Compound; Space group; Case; Functional; Remark; Result
BaGeSb; P-6m2, No. 187; -; HSE; doubtful; "density of states N(E) averaged over approximately E_F ± 0.2 eV 0.350 states/eV per atom; average v_F 8.095 10⁵ m/s"
VMoN; P4/nmm, No. 129; -; r²SCAN; -; density of states N(E) averaged over approximately E_F ± 0.2 eV 0.577 states/eV per atom
YCo2Ag; P4/mmm; -; SCAN+rVV10; doubtful: it relaxed to a cell whose proportions differ from the given one's by over 8%; "density of states N(E) averaged over approximately E_F ± 0.2 eV 0.525 states/eV per atom; average v_F 4.628 10⁵ m/s; spin polarisation of the electronic states near the Fermi level -31.71 %; largest local spin magnetic moment μ_spin 1.616 μB"
Co3Ge; Pm-3m, No. 221; -; LDA; -; "density of states N(E) averaged over approximately E_F ± 0.2 eV 1.544 states/eV per atom; average v_F 1.774 10⁵ m/s; spin polarisation of the electronic states near the Fermi level -35.85 %; largest local spin magnetic moment μ_spin 0.379 μB"
SrCa2LiN; P4/mmm; on the lattice of SrCa2AgN; HSE; -; density of states N(E) averaged over approximately E_F ± 0.2 eV 0.533 states/eV per atom
Y2RuSi; Amm2, No. 38; -; r²SCAN; -; "density of states N(E) averaged over approximately E_F ± 0.2 eV 0.543 states/eV per atom; average v_F 3.464 10⁵ m/s; Drude plasma energy ħω_p averaged over directions 2.994 eV; ρ_0λ averaged over transport directions 21.42 10⁻¹⁶ Ω m²"
Si2CGe; P63mc; -; N12; -; density of states N(E) averaged over approximately E_F ± 0.2 eV 0.224 states/eV per atom
Mg2Hf2Pd; I4/mmm, No. 139; -; HISS; -; density of states N(E) averaged over approximately E_F ± 0.2 eV 0.851 states/eV per atom